Computed values

Crystal & System & Theory & Remark & Fraction of the CBM probability density in layer 5 from the bottom [%] & Fraction of the CBM probability density in layer 6 from the bottom [%] \\
\hline
6L-WS$_2$, AbA CaC AbA CaC AbA BcB stacked & sites lettered from the bottom, anions in capitals & rev-vdW-DF2 with spin-orbit coupling & not checked against measurements & 13 & 3 \\
WSe$_2$ stack of 6 layers with layer stacking AbA BcB CaC AbA CaC BcB, sites lettered from the bottom & sites lettered from the bottom, anions in capitals & r2SCAN+rVV10 & not checked against measurements & 8 & 3 \\